Calculated properties

MgCd2Zn3Se6 [No. 156] was studied in B3LYP, where its average volume per atom equals 27 Å^3/atom.
Within vdW-DF3-opt1, In5NP4 [No. 160] (under uniaxial strain of +3% in the [0001] direction, other dimensions fixed) is found to have a calculated bandgap energy of 0.0 eV.
SrClI [No. 12] was studied in rVV10, where its calculated bandgap energy equals 4.0 eV.
Within optB88-vdW, ZnBiAsSe [R3m] is found to have an average volume per atom of 30 Å^3/atom.
Within HISS+SOC, AgHg2InSeS3 [No. 8] is found to have an electron effective mass m* of 0.11 m0.
Within r²SCAN+rVV10, CsKCd2SPo2 [Cm] (+1.2% biaxial strain in the (001) plane) is found to have an average volume per atom of 37 Å^3/atom.
Within DFT-PBEsol, Hf2TaCN2 [I4/mmm] is found to have a ΔE_f of -1.5 eV/atom.
Sc2Te [No. 139] ((001) in-plane biaxial strain of +1.5%) was studied in DFT-r2SCAN, where its electronic density of states near the Fermi level (within about 0.2 eV) equals 0.973 states/eV per atom, its strain-induced change in total energy equals 4.096 meV per atom and its average in-plane stress (σ_xx + σ_yy)/2 (tensile > 0) equals 1.797 GPa.
Within GAM, LaRh3Al2 [No. 191] (remark: without LO-TO splitting) is found to have an ω_max(Γ) of 407 cm-1.
CsGaSe2-mC16 [C2/c] (on the lattice of CsAlSe2) was studied in HSEsol, where its calculated smallest direct gap equals 3.449 eV.
SnC3Si6 [No. 8] was studied in DFT-PBEsol, where its electronic density of states near the Fermi level (within about 0.4 eV) equals 0.119 states/eV per atom, its G_Hill equals 79.01 GPa, its aggregate Young's modulus Y (VRH) equals 196.8 GPa, its maximum zone-centre phonon frequency ω_max of the modelled cell equals 882.3 cm-1, its Poisson's ratio (Voigt–Reuss–Hill average) equals 0.246 and its polycrystalline P-wave velocity equals 8.091 km/s.
Ba2GeO4 (dibarium germanate) [No. 139] was studied in DFT (LDA), where its calculated bandgap energy equals 2.7 eV.